DFT results

rhombohedral CeDy$_3$Rb$_4$S$_8$ (R-3m) was studied in r²SCAN+rVV10 shifted to the HSE06 gap, where its refractive index in the long-wavelength limit equals 2.00, its high-frequency relative permittivity equals 4.00, its n(589 nm) equals 2.05, its Δn (long-wavelength limit) equals 0.075, its birefringence at 589 nm equals 0.086 and its Abbe number equals 26.

Within DFT-r2SCAN, tetragonal GaPd$_5$Sb (P4/mmm) is found to have a ħω_p of 3.39 eV, a √⟨v_F²⟩ of 7.22 ×10⁵ m/s, a ρ$_{0λ}$ product of 32.5 ×10⁻¹⁶ Ω m², a lowest plasma frequency ω$_p$ of 3.04 eV, a maximum Drude plasma frequency of 4.00 eV and a ρ × λ (best axis) of 24.3 ×10⁻¹⁶ Ω m².

Within DFT-r2SCAN, tetragonal Ag$_2$BaP$_2$ (I4/mmm) is found to have a Ba 5d partial density of states at the Fermi level per eV per Ba atom of 0.27, an Ag 4d partial density of states at the Fermi level per eV per Ag atom of 0.029 and a P 3p partial density of states at the Fermi level per eV per P atom of 0.12.

Within DFT-r2SCAN, Sc4Pd2Cu (R-3m) (remark: metallic, and in good metals electrons carry most of the heat) is found to have a bulk/shear modulus ratio of 3.30, a speed of sound (longitudinal) of 4.81 km s⁻¹, a sound velocity v$_T$ (shear mode) of 2.24 km s⁻¹, a mean sound velocity v$_m$ of 2.52 km s⁻¹, a Debye temperature (Θ$_D$) of 279 K and a κ$_L$,min of 0.71 W m-1 K-1.

trigonal Ge$_6$NNb$_{10}$ (P-31m) was studied in DFT-r2SCAN, where its worst-axis resistivity scaling figure of merit ρ$_0$ × λ equals 19.0 ×10⁻¹⁶ Ω m².

Within r²SCAN+rVV10, SnSe2 (I-42d) is found to have a single-crystal elastic constant C11 of 29.4 GPa, a single-crystal elastic constant C12 of 6.4 GPa, a single-crystal elastic constant C13 of 21.7 GPa, a single-crystal elastic constant C33 of 38.4 GPa, a single-crystal elastic constant C44 of 20.7 GPa and a single-crystal elastic constant C66 of 11.4 GPa.

Within r²SCAN with spin–orbit coupling, triclinic C$_{14}$H$_{14}$Br$_2$N$_6$O (P-1) is found to have a valence-band spin splitting Δ$_v$ of 0.00 meV, a VB spin-splitting coefficient α of 0.00 eV Å, an energy separation of the spin-split conduction bands of 0.00 meV and a spin-splitting coefficient α$_{CB}$ of 0.00 eV Å.

Sc4AuGa12 (Im-3m) was studied in DFT-r2SCAN, where its nearest-neighbour Au–Ga distance equals 2.55 Å, its Ga–Ga nearest-neighbor distance equals 2.67 Å and its nearest-neighbour Sc–Ga distance equals 2.96 Å.

triclinic BPt (P-1) was studied in DFT-r2SCAN, where its single-crystal elastic constant C45 equals 61.8 GPa, its single-crystal elastic constant C46 equals -0.8 GPa and its single-crystal elastic constant C56 equals -22.5 GPa.

Within r²SCAN+rVV10 shifted to the HSE06 gap, monoclinic As$_2$Cs$_2$Li$_3$Na (Pm) is found to have a computed E$_{onset}$ − E$_g$ of 0.48 eV, an energy at which direct absorption first reaches 10 per micrometre of 2.32 eV, a direct absorption coefficient at 589 nm of 5.7 per μm and a η$_{max}$ of an ideal 0.5 μm thick solar cell (direct transitions only) of 23.3 %.

monoclinic C$_8$H$_{16}$N$_2$O$_2$S$_2$ (P2$_1$/c) was studied in r²SCAN+rVV10, where its V$_{zz}$ at the O nucleus equals -15.3 ×10²¹ V/m², its EFG asymmetry (O) equals 0.97, its O quadrupolar coupling constant C$_Q$ (absolute value) equals 9.50 MHz, its highest ν$_{NQR}$(O) equals 2.53 MHz, its V$_{zz}$ at the N nucleus equals -5.18 ×10²¹ V/m² and its EFG asymmetry (N) equals 0.42.

Within DFT-r2SCAN, triclinic Tl$_2$Zn(H$_2$P$_2$O$_7$)$_2$·2H$_2$O (P-1) is found to have a computed direct gap E$_g$,dir with spin-orbit coupling included of 5.24 eV.